Computed values

formula, system, method, remark, d_min(C_ads-Cu_surf) [Å]
"CF2/c(2×2)-Cl/Cu(100), θ(Cl) = 0.5 ML in fourfold hollow sites", "molecular adsorption, coverage 0.99 nm⁻²", rev-vdW-DF2, a bond of the surface opens, 2.02